First-principles data

Crystal; Symmetry; Theory; Remark; B0 [GPa]
ScPdAuZn; F-43m; DFT-PBEsol; -; 134
AuRhSe2; R-3m; PET-OMAD-S (machine-learned potential); -; 88
ordered PdTe0.75Se1.25; P3m1; PET-OMAD-S (machine-learned potential); -; 70
Li3ClI2; Imm2; DFT-PBEsol; -; 19
CdHg2Te2Se; Cmc21; PET-OMAD-S (machine-learned potential); -; 44
Ag2CuIn; Pmm2; MACE-MPA-0 (machine-learned potential); doubtful: it relaxed to a cell whose proportions differ from the given one's by over 8%; 80
V2Ni3Pd; Pmm2; DFT-PBEsol; -; 231
Hf2CuPd; Fm-3m; DFT-HSE06; -; 143